{"compound": "CoNi3Si8", "space_group": "Pmmm", "system": "neutral interstitial B, 24-atom supercell", "method": "DFT-LDA", "density of states N(E) averaged over approximately E_F ± 0.4 eV [states/eV per atom]": 0.272}